PET-OMat-S (machine-learned potential) predicts that rhombohedral Cd₃Zn₂S₃Se₂ in R3m has a c44 of 17.84 GPa, a νH of 0.328, a longitudinal acoustic velocity (polycrystalline average) of 4.128 km s⁻¹, a transverse elastic wave velocity in the polycrystal of 2.088 km s⁻¹ and a Debye temperature from elastic constants of 238.0 K.

DFT-LDA predicts that tetragonal La-Ca-Mg compound La₃CaMg₂ in P4/mmm has an electronic density of states near the Fermi level (within about 0.2 eV) of 1.014 states/eV per atom.